## α-cristobalite SiO2(101) with 4.9 single silanols per nm², band of the Hf-O stretch of OH bonded to Hf and Zr (one mode per cell) at the reacting site after the step Zr-O-H* + HfCl4 → Zr-O-HfCl3* + HCl (earlier: ZrCl4 binds at O-H and loses Cl as HCl, then H2O replaces the grafted group's Cl with OH, releasing HCl (three times)), 1.6 nm² cell
GGA-PBEsol results
remark: not checked against measurements; the product may have lower forms; less sure, as it couples to atoms that were held; rough, from few k-points
total in-plane IR intensity per cell (both components added): 18 km/mol